Calculations on Nb4VIr5 [No. 123] with r²SCAN yield an enthalpy of formation of -0.59 eV per atom. With DFT-LDA, we obtain for the (0001) surface of Ag3Te [P63/mmc] (9.5 Å film) an electron work function of 4.66 eV. Calculations on Ga replacing Si (4-fold site) in PuIr2Si2 [No. 129] (12.5% Ga) with GGA-PBEsol (remark: not the ground state) yield an a of 4.086 Å, a lattice parameter c of 9.932 Å, an avg. dopant–NN distance (4 neighbors) of 2.483 Å and a relative change in volume per atom of 0.800 %. With HISS, we obtain for Lu replacing Y in YCu2O4 [No. 88] (1 in 4) a net magnetic moment of the simulation cell (spin only) of 4 Bohr magnetons and a maximum spin magnetic moment on a single atom of 0.723 Bohr magnetons. With vdW-DF2, we obtain for the Nb8Ir (100) surface [No. 139] (14.5 Å film) a DOS within ~0.2 eV of E_F of 1.072 states/eV per atom. Calculations on As replacing N (site 3 of 3) in Ti4VC2N3 [No. 160] (1 in 12) with r²SCAN yield an a of 3.036 Å, a lattice parameter c of 37.10 Å, an avg. dopant–NN distance (6 neighbors) of 2.357 Å and a relative change in volume per atom of 3.698 %. With HSE, we obtain for the YCu2Ga2 (100) surface [No. 129] (6.1 Å film) an electron work function of 3.89 eV. With r²SCAN, we obtain for Fe on a lattice site in α-Sn (3.12% Fe) an a of 6.532 Å, an avg. dopant–NN distance (4 neighbors) of 2.636 Å and a relative change in volume per atom of -1.543 %. Calculations on the (110) surface of LaSb [P4/mmm] (8.8 Å film) with HSE (remark: doubtful: it includes the strain energy of another functional's geometry) yield a specific surface energy of 0.71 J/m². With GGA-PBEsol, we obtain for P replacing S (next to 1 Ag and 3 In) in AgInS2 [No. 31] (1 in 16) a DOS within ~0.4 eV of E_F of 0.161 states/eV per atom. With PET-OMat-S (machine-learned potential), we obtain for the Sc5Fe (100) surface [No. 12] (20.4 Å film) a specific surface energy of 0.78 J/m². With WC, we obtain for the Ag2SiTe3 (010) surface [No. 36] (7.6 Å film) an electron affinity of 4.04 eV.